Computed values

Within RPBE//rev-vdW-DF2, the reaction Pt(CH3)2(CO)2* → Pt(CH3)(CO)2* + CH3* on Si-terminated PtSi(011) (axes b < a < c) precovered with 15.8 Si per nm² (1.58 nm² cell) (remark: the barrier may be too high, as the path starts above the reactants' lowest state; the surface itself rearranges; the search may have missed a lower arrangement of the layer) is found to have an energy of the transition state relative to the gas-phase reactant of 0.83 eV and an energy of the transition state less that on the clean surface, both relative to the gas of 0.58 eV.

Ga-doped polar orthorhombic Hf0.75Zr0.25O2 (Pca2₁) with Ga on 12.5% of cation sites and charge-compensating vacancies on 3.12% of O sites (σ = 0, single SQS configuration, Hf21Zr7Ga4O62) was studied in DFT-PBEsol, where its mean static permittivity (at fixed strain) equals 24.3, its static permittivity along the long axis a (at fixed strain) equals 20.3, its static permittivity along b (at fixed strain) equals 25.3 and its static permittivity along the polar axis c (at fixed strain) equals 27.4.

a PbSnSeTe monolayer of the SnS structure type whose top side carries Sn and Se and whose bottom side carries Pb and Te (relaxed from a polar start) was studied in HSE06 on r²SCAN+rVV10 geometries (remark: not checked against measurements; another form is lower than the polar one), where its in-plane 2D polarization equals 231 pC/m, its electrostatic potential step (vacuum above minus below) equals -0.371 V and its effective charge of a metal atom over its polar displacement equals 4.6 e.

One impact of a neutral 35 eV Ar atom on bare Si0.5Ge0.5(100), with buckled dimers (p(2×2)) (incident along the normal, aimed at a point 0.1 Å from the highest atom, which is Ge, on a line that passes 0.09 Å from Ge at the top and 1.84 Å from Ge 1.7 Å below the top, slab at 0 K, depths below the host's highest atom, negative above it) was studied in r²SCAN molecular dynamics (remark: one trajectory, not a mean), where its gain in potential energy (at 1 fs) equals 0.00 eV, its gain in potential energy (at 6 fs) equals 0.13 eV, its gain in potential energy (at 11 fs) equals 0.92 eV, its gain in potential energy (at 16.2 fs) equals 4.43 eV, its gain in potential energy (at 23.4 fs) equals 22.23 eV and its gain in potential energy (at 43.8 fs) equals 2.38 eV.

Ti on one Ru site paired with Cl displaced from the center of a second, vacant Ru site in ruthenium (space group P63/mmc) (periodic simulation cell of 96 sites) was studied in PBEsol on rescaled r²SCAN geometries (remark: not checked against measurements; may include binding to the vacancy beside Cl; only an order of magnitude, with no vibrational entropy), where its log10 of the equilibrium pairing constant (the pairs' concentration over the product of the lone atoms', all per host atom, in dilute solution at 100 °C) equals 5.3 and its log10 of the equilibrium pairing constant (the pairs' concentration over the product of the lone atoms', all per host atom, in dilute solution at 400 °C) equals 3.2.

Within LAK on r²SCAN geometries, MgZnO2 (Pmc2₁) with 6.25% In substitution for Mg (1.3×10²¹ cm⁻³) (atomically ordered alloy, neutral dopants on a regular lattice, r2SCAN cell of the dopant-free crystal, SOC off) (remark: the same calculation in HSE06 missed its lab check) is found to have an optical effective mass of the electrons of 0.544 m_e and a unscreened plasma energy of 1.83 eV.

Ag/Pt(111) (single adatom, B step, triangular microfacet) was studied in r²SCAN+rVV10 (remark: the slab's magnetism may be an artefact), where its energy at the step's foot relative to the terrace equals -0.586 eV.

Within r²SCAN+rVV10, the reaction O-H* + GeH4 → O-GeH3* + H2 (first ligand exchange) on hydroxylated α-Al2O3(0001) with 15.3 bridging OH per nm² (A_cell = 1.37 nm²) is found to have a H-H distance at the transition state (a bond that the reaction forms) of 1.62 Å, a Ge-O distance at the transition state (a bond that the reaction forms) of 1.92 Å, a O-H distance at the transition state (a bond that the reaction breaks) of 0.99 Å, a Ge-H distance at the transition state (a bond that the reaction breaks) of 1.72 Å and a lower bound on the transition state's imaginary frequency of 237 cm-1.

Within r²SCAN + harmonic transition-state theory, phosphorus interstitial migration in hafnium nitride (space group Fm-3m) (at the energy minimum P displaces one N atom and sits on its lattice site) (remark: not checked against measurements; the small cell strains the interstitial, raising its energy; the small cell strains the saddle, raising its energy; most of the impurity would be trapped at vacancies, so a measured diffusivity would be lower) is found to have a log10 of the diffusivity in m²/s (100 °C) of -49.7, a log10 of the diffusivity in m²/s (400 °C) of -30.4, a log10 of the diffusivity in m²/s (800 °C) of -21.4, an activation energy of diffusion (Arrhenius slope at 400 °C) of 3.21 eV and a log10 of the diffusion prefactor D0 in m²/s (400 °C) of -6.4.

Si-Ce co-doped m-HfO2 (P21/c), 3.12 cat% Si and 3.12 cat% Ce (σ = 0, single SQS configuration, Hf30SiCeO64) was studied in DFT-PBEsol (remark: not checked against measurements), where its mean optical permittivity equals 4.99.

Within hybrid DFT (HSE06), P on O's site in beta-Ga2O3 (space group C2/m) (on the 4i site with 3 Ga neighbours at a mean 1.87 Å, with the pure elements as reservoirs) (remark: not checked against measurements) is found to have a formation energy with Fermi level in mid gap of 3.92 eV, a most stable charge with Fermi level in mid gap of 5 e and a formation energy with Fermi level at valence band top (charge +5) of -6.59 eV.

Within rev-vdW-DF2, an ordered monolayer of the carboxylic acid C9H18O2 (R-COOH → RCOO* + ½ H2, R = octyl) on (111) face of bare aluminum (coverage 3.63 molecules nm⁻², 1 per surface cell) (remark: this kind of calculation missed its lab check; such changes were mostly too negative; a thicker slab binds a little more weakly) is found to have a change in work function on coating of -1.49 eV.